anisotropic Eliashberg theory in r2SCAN run on C14 Laves phase ZrTc2, spin-orbit: if heavy finished: superconducting transition temperature from anisotropic Eliashberg theory in r2SCAN, including any correction for spin-orbit coupling = 12.8 K
anisotropic Eliashberg theory in r2SCAN run on Li2Nb3O6 (space group P63/mcm), spin-orbit: if heavy finished: superconducting transition temperature from anisotropic Eliashberg theory in r2SCAN, including any correction for spin-orbit coupling = 8.8 K
anisotropic Eliashberg theory in r2SCAN run on Ca2Rh3In (space group P63/mmc), spin-orbit: if heavy finished: superconducting transition temperature from anisotropic Eliashberg theory in r2SCAN, including any correction for spin-orbit coupling = 0.2 K
anisotropic Eliashberg theory in r2SCAN run on trigonal Y2NbC2 (space group P-3m1), spin-orbit: if heavy finished: superconducting transition temperature from anisotropic Eliashberg theory in r2SCAN, including any correction for spin-orbit coupling = 1.6 K
anisotropic Eliashberg theory in r2SCAN run on rhombohedral ScZr2N2S2 (space group R-3m), spin-orbit: if heavy finished: superconducting transition temperature from anisotropic Eliashberg theory in r2SCAN, including any correction for spin-orbit coupling = 0.4 K
anisotropic Eliashberg theory in r2SCAN run on cubic LiBe3Al4B4 (space group P-43m), spin-orbit: if heavy finished: superconducting transition temperature from anisotropic Eliashberg theory in r2SCAN, including any correction for spin-orbit coupling = 0.0 K
anisotropic Eliashberg theory in r2SCAN run on orthorhombic CoNiSiP (space group Pmc21), spin-orbit: if heavy finished: superconducting transition temperature from anisotropic Eliashberg theory in r2SCAN, including any correction for spin-orbit coupling = 0.0 K
anisotropic Eliashberg theory in r2SCAN run on ScMo2C3 (space group P63/mmc), spin-orbit: if heavy finished: superconducting transition temperature from anisotropic Eliashberg theory in r2SCAN, including any correction for spin-orbit coupling = 9.1 K
anisotropic Eliashberg theory in r2SCAN run on RbMnN2 (space group Fd-3m) finished: superconducting transition temperature from anisotropic Eliashberg theory in r2SCAN, including any correction for spin-orbit coupling = 15.0 K
anisotropic Eliashberg theory in r2SCAN run on hexagonal ordered Ba0.5Ca0.5Ag2 (space group P6/mmm), spin-orbit: if heavy finished: superconducting transition temperature from anisotropic Eliashberg theory in r2SCAN, including any correction for spin-orbit coupling = 0.0 K
anisotropic Eliashberg theory in r2SCAN run on tetragonal V5MoGe2 (space group P-4m2), spin-orbit: if heavy finished: superconducting transition temperature from anisotropic Eliashberg theory in r2SCAN, including any correction for spin-orbit coupling = 19.3 K
anisotropic Eliashberg theory in r2SCAN run on trigonal Sc2NbC2Se (space group P-3m1), spin-orbit: if heavy finished: superconducting transition temperature from anisotropic Eliashberg theory in r2SCAN, including any correction for spin-orbit coupling = 1.4 K
anisotropic Eliashberg theory in r2SCAN run on orthorhombic LaRh2B2 (space group Fddd), spin-orbit: if heavy finished: superconducting transition temperature from anisotropic Eliashberg theory in r2SCAN, including any correction for spin-orbit coupling = 1.0 K
anisotropic Eliashberg theory in r2SCAN run on C15 LaMg2 (space group Fd-3m), spin-orbit: if heavy finished: superconducting transition temperature from anisotropic Eliashberg theory in r2SCAN, including any correction for spin-orbit coupling = 1.0 K
anisotropic Eliashberg theory in r2SCAN run on hexagonal Be3TiN3 (space group P63/mmc), spin-orbit: if heavy finished: superconducting transition temperature from anisotropic Eliashberg theory in r2SCAN, including any correction for spin-orbit coupling = 6.9 K
anisotropic Eliashberg theory in r2SCAN run on NaLiC12 (space group P-6m2), spin-orbit: if heavy finished: superconducting transition temperature from anisotropic Eliashberg theory in r2SCAN, including any correction for spin-orbit coupling = 1.2 K